Calculated properties

Compound  Space group  Case  Method  Remark  Result
amorphous porous organosilicate (SiCOH) with a 2:3 molar ratio of methyl groups to silicon (Si27C18O45H54 structural model)  -  one Xe atom, at the bottleneck of one simulation cell, centered 2.54 Å from the nearest atom of the unperturbed glass, shortest guest–host contact Xe···H 2.84 Å  PBE0-D3(BJ) on r²SCAN+rVV10 geometries  not checked against measurements; the glass is a bond-switching model  barrier to permeation (highest point of the easiest path through the glass, relative to the free gas) -0.13 eV; barrier to diffusion (highest point of the easiest path through the glass, relative to the lowest site) 0.21 eV
gaseous SnF4(C2H4)  -  name: (ethylene)tetrafluorotin  binary-encounter-Bethe (BEB) theory on Hartree-Fock orbitals with an ωB97M-V threshold  not checked against measurements  peak total electron-impact ionization cross section 10.7 Å²; electron energy at the peak of the ionization cross section 102 eV
Mo((CH3)3CN)(N(CH3)2)2 adsorbed on Mo(110) precovered with 9.1 O per nm²  -  1.75 nm² cell  rev-vdW-DF2  this method missed its lab check on clean surfaces  formation energy (against Mo(s), CH4(g), NH3(g) and H2(g)) 4.18 eV; change in adsorption energy from the clean surface (positive if weaker) 0.71 eV
gaseous GaEt3  -  name: triethylgallium (TEGa)  ωB97M-V//ωB97X-D3(BJ)  -  C 2p share of the orbital emptied by vertical ionization 70 %; H 1s share of the orbital emptied by vertical ionization 13 %; Ga 4p share of the orbital emptied by vertical ionization 11 %; root-mean-square radius of the orbital emptied by vertical ionization 2.1 Å
surface-hydroxylated m-ZrO2(-111) (4.5 OH_br/nm²)  -  C atom (bonded to O and 2 C, and to O of the surface) of intact adsorbed hexafluoroacetylacetone (enol), areal coverage of 0.75 per square nanometer  PBEsol ΔSCF on r²SCAN+rVV10 geometries  not checked against measurements; at best metastable, as a reacted form is lower; a bond of the surface opens  core-level C 1s binding-energy shift (relative to C bonded to O and 2 C in gaseous Hhfac, 1.31, 1.36 and 1.52 Å from its heavy neighbours) -0.90 eV
titanium disilicide  Fddd  off-stoichiometric, +0.2 at.% Ti, cell setting with c > b > a  RPBE + transition-state theory with r²SCAN vibrations  the same calculation in r2SCAN missed its lab check on diffusion in compounds; leaves out a mechanism that could be faster; a lower path may exist  Arrhenius activation energy at 300 °C of the net-transport (not tracer) diffusivity of whole formula units (along c) 3.18 eV; log10 of the net-transport (not tracer) diffusivity of whole formula units in cm²/s at 100 °C (along c) -43.9; log10 of the net-transport (not tracer) diffusivity of whole formula units in cm²/s at 300 °C (along c) -29.0; log10 of the net-transport (not tracer) diffusivity of whole formula units in cm²/s at 400 °C (along c) -24.8
bixbyite In2O3  Ia-3  Li on In's site, in its lowest form at each charge  HSE06  not checked against measurements  lowest principal value of the elastic dipole (positive if it expands the crystal) (charge -2, Fermi level at the valence band top) 0.2 eV; middle principal value of the elastic dipole (positive if it expands the crystal) (charge -2, Fermi level at the valence band top) 0.9 eV; highest principal value of the elastic dipole (positive if it expands the crystal) (charge -2, Fermi level at the valence band top) 1.3 eV
Si(100) (2×1) reconstructed surface with every dimer atom capped by one H  -  HfCl4 adsorbed on a full inhibitor layer of butylphosphonic acid (bound by BuPO3H2 + H* → PC4H10O3* + H2; 5.1 per nm²), less one molecule per cell,, cell footprint 1.18 nm²  rev-vdW-DF2//r²SCAN+rVV10  not checked against measurements  molecular adsorption energy (negative if bound) -0.81 eV
gaseous GaEt2  -  name: diethylgallium  ωB97X-D3(BJ)  -  Hirshfeld charge on the Ga atom 0.31 e; Hirshfeld charge on each ethyl ligand -0.15 e; Hirshfeld spin population on the Ga atom 0.71; Hirshfeld spin population on each ethyl ligand 0.14
LaF3(0001) slab  -  reaction La(OCH3)* + F* + CH3OH(g) → La(OCH3)2* + HF(g) at a top La atom (originally bonded to 9 F), simulation cell with a 1.33 nm² cross-section parallel to the surface  ωB97M-V//r²SCAN+rVV10  not checked against measurements  reaction energy of the ligand's uptake 0.51 eV
gas-phase ion-pair formation e⁻ + MeOCH2CH2OMe → CH3OCH2CH2⁺ (rearranged) + OCH3⁻ + e⁻  -  parent molecule: 1,2-dimethoxyethane  ωB97M-V//ωB97X-D3(BJ)  not checked against measurements  thermochemical threshold energy at 0 K 7.95 eV
near-interface N dangling bond with two Si back bonds for Si3N4 on polar-oriented GaN  -  3.3 Å into the amorphous Si3N4 from interface 2, the N face, (000-1), of GaN against Si3N4, total charge 0, reaction: N• + H2 → N-H + H  RPBE  one path at one site in one model; the released atom ends up bonded, not free; more than one step, with one saddle converged; not checked against measurements  energy of the transition state relative to the neutral dangling bond alone and H2 in the gas 1.05 eV